Calculated properties

DFT (r2SCAN) gives AgAu5Si [P4/mmm] a states at the Fermi level per eV per atom of its element (Ag 4d) of 0.035, a states at the Fermi level per eV per atom of its element (Au 5d) of 0.093 and a states at the Fermi level per eV per atom of its element (Si 3p) of 0.38.